Computed values

Calculations on the (1 0 0) surface plane of IrCoLaGe2 (I-4m2) (8.2 Å film) with DFT-LDA yield an average DOS within approximately ±0.2 eV of the Fermi level of 0.637 states/eV per atom. With DFT-LDA, we obtain for a Na atom occupying a Ca lattice site (NaCa) (8-fold site) in Ir2Ca3Si4 (C2/m) (1 in 9) (remark: doubtful: it includes the strain energy of another functional's geometry) a substitution energy of 1.55 eV. With HISS, we obtain for the (11-20) surface plane of Ga3InAsSb3 (R3m) (6.5 Å film) a calculated E_gap of 0.81 eV. With HSE03, we obtain for the neutral C interstitial (C_i) in tricopper silicide (C2/m) (32-atom cell) an average DOS within approximately ±0.4 eV of the Fermi level of 0.218 states/eV per atom. With hybrid DFT (HSE06), we obtain for neutral antisite Al on the As sublattice (AlAs) (site 2 of 6) in Al4GaInAs6 (P3m1) (48-atom cell) (remark: doubtful) a calculated largest gap near EF of 0.330 eV, a total spin moment per cell of 0.500 Bohr magnetons and a highest spin magnetic moment among all atomic sites of 0.050 Bohr magnetons. Calculations on a neutral Si vacancy (VSi) in dimagnesium silicide (Fm-3m) (48-atom cell) with DFT (r2SCAN) (remark: doubtful: the moment doesn't fit the electron count, so bands are partly filled on this k-mesh) yield a total spin moment per cell of 1.852 Bohr magnetons and a highest spin magnetic moment among all atomic sites of 0.022 Bohr magnetons. With DFT (PBEsol), we obtain for the (0 0 1) surface plane of ζ-Fe2N-type CV2 (5.0 Å film) a work function φ of 3.64 eV. With DFT-LDA, we obtain for an ultrathin sheet of BiCu (Pmma) (1 layer) a work function φ of 4.16 eV. With DFT (PBEsol), we obtain for a neutral Sc-on-Hf antisite in ScHfZr2 (P4/mmm) (32-atom cell, from the pure elements) a formation energy of -0.14 eV. With hybrid DFT (HSE06), we obtain for the (1 0 0) surface plane of HgBeS2 (Pna2_1) (6.4 Å film) a calculated E_gap of 3.02 eV. With DFT-LDA, we obtain for Fe substituting for Ni in Ti4NiC2 (Cmcm) (1 in 6) an average DOS within approximately ±0.4 eV of the Fermi level of 0.615 states/eV per atom. With DFT-LDA, we obtain for a neutral N vacancy (next to 1 Ga and 3 In) in In4GaAlN6 (P3) (36-atom cell, from the pure elements) (remark: doubtful: it includes the strain energy of another functional's geometry) a formation energy of 2.15 eV. With PET-OMat-S (machine-learned potential), we obtain for WNbTa2C2 (P3m1) a heat of formation of -0.46 eV/atom. Calculations on a neutral Hf-on-Co antisite in HfCoPtIn (R3m) (32-atom cell, from the pure elements) with DFT (PBEsol) yield a formation energy of 1.49 eV. Calculations on the (0 1 0) surface plane of AgMo3 (Cmmm) (4.3 Å film) with hybrid DFT (HSE06) yield a work function φ of 4.41 eV. Calculations on the (100) surface of Rh2Pd13 (P-1) (9.0 Å film) with SevenNet-l3i5 (machine-learned potential) yield a surface energy σ of 1.24 J m⁻². Calculations on a neutral O vacancy (VO) in KPO2H2 (C2/c) (24-atom cell) with HLE17 yield a calculated largest gap near EF of 4.867 eV and a calculated energy gap between occupied and unoccupied states of 4.867 eV. With DFT-LDA, we obtain for Y4CaSrO8 (F-43m) a ΔE_mix vs. Fd-3m SrY2O4 and Fd-3m CaY2O4 of 2.358 meV/atom. With PBEsol+D3(BJ), we obtain for a Te atom occupying a Cl lattice site (TeCl) (6-fold site) in LiCsCl2 (P4/nmm) (1 in 16) (remark: doubtful: it includes the strain energy of another functional's geometry) a substitution energy of 4.39 eV. Calculations on the (0 0 1) surface plane of CuIrCa4 (C2/c) (8.0 Å film) with optB88-vdW (remark: doubtful: it includes the strain energy of another functional's geometry) yield a surface energy σ of 0.78 J m⁻². Calculations on a Ge atom occupying a Pt lattice site (GePt) in L11 CuPt (R-3m) (1 in 16) with DFT (PBEsol) (remark: doubtful) yield a substitution energy of 0.23 eV. Calculations on a neutral native As interstitial (As_i) in Ga5In2PAs6 (R3m) (42-atom cell) with MS-PBEl yield a calculated energy gap between occupied and unoccupied states of 0.000 eV. With v2-sregTM, we obtain for PbRhCe (P-62m) a highest spin magnetic moment among all atomic sites of 0.008 Bohr magnetons. Calculations on Sb substituting for Zn (next to 4 Te) in Zn5SSe2Te2 (I-4m2) (1 in 15) with DFT (r2SCAN) yield an a-axis lattice constant of 4.113 angstrom, a c of 29.62 angstrom, a mean dopant–neighbour distance over the 4 closest atoms of 2.961 angstrom and a change in average atomic volume of 3.208 %.